DFT results

Zn3Ga2Sn3N8 (P-4)
functional: LDA
C13: 133.3 GPa
C33: 227.1 GPa
C44: 117.9 GPa
Poisson's ratio from the Hill-averaged bulk and shear moduli: 0.289

Ca2Au3Zn4Sn (C222), Ni substituting for Au (8-fold site), 1 in 9
functional: r2SCAN+rVV10
substitution energy: 0.59 eV

Fe2Pt3Ni3 (Pmmm), neutral interstitial H (H_{i}), 32-atom cell, μi = μi(pure element)
functional: optPBE-vdW
remark: doubtful: it includes the strain energy of another functional's geometry
defect formation enthalpy ΔHf: 0.65 eV

ZrPd12Bi3 (P4/mmm), neutral Pd vacancy (V_{Pd}) (site 1 of 5), 32-atom cell, μi = μi(pure element)
functional: r2SCAN+D3(BJ)-ATM
remark: doubtful: it includes the strain energy of another functional's geometry
defect formation enthalpy ΔHf: 2.23 eV

HfVO4 (C2/m), N substituting for O (site 1 of 4), 1 in 24
functional: r2SCAN+D3(BJ)
net spin magnetic moment per cell: 5 μ_B
largest atomic spin magnetic moment: 0.794 μ_B

Zr5AlSb3 (P63/mcm), Si incorporated on the Al sublattice (Si_{Al}), substituted fraction x = 1/4
functional: r2SCAN
electronic density of states near the Fermi level (within about 0.4 eV): 0.425 states/eV per atom

Mg2La3Ag (P4/mmm), (101) surface, 11.0 Å film
functional: PBEsol
electronic density of states near the Fermi level (within about 0.2 eV): 1.117 states/eV per atom

TiTa2C2 (C2/c), (110) surface, 13.3 Å film
functional: HSE06
electronic density of states near the Fermi level (within about 0.2 eV): 0.325 states/eV per atom

Ir3Ga2Al (P4/mmm), (101) surface, 8.6 Å film
functional: optB88-vdW
remark: doubtful: it includes the strain energy of another functional's geometry
γ_surf: 2.26 J m-2

ZrNiGa (P-62m), Nb substituting for Zr, 1 in 9
functional: r2SCAN+SOC
electronic density of states near the Fermi level (within about 0.4 eV): 0.447 states/eV per atom

Cd2ZnS2Te (Imm2), (100)-oriented surface, t_film = 8.3 Å
functional: sX-LDA
theoretical smallest valence-to-conduction band gap at the same k-point: 1.979 eV

ZrTa2Ir9 (P4/mmm), neutral Ir vacancy (V_{Ir}) (site 3 of 4), periodic cell with 24 atoms
functional: AM05
electronic density of states near the Fermi level (within about 0.4 eV): 0.613 states/eV per atom